DFT results

With r2SCAN ΔSCF on r2SCAN+rVV10 geometries, we obtain for a surface Hf atom (bonded to 5 F and O; 1.8 Å below the surface's top heavy atom) of amorphous HfO$_2$ bearing 6.7 fluorine atoms per square nanometer (remark: its lab check passed, but had no case like this; one small patch, and a learned potential made the glass; the surface is metastable, as it has a lower form; less sure for a transition metal in a compound) a ΔBE(Hf 4f7/2) vs. the substrate peak of 1.56 eV, a Hf 4f7/2 XPS shift due to initial-state effects, measured from the substrate's own peak of 0.88 eV and a core-hole screening contribution to the Hf 4f7/2 BE shift relative to the substrate signal of 0.68 eV.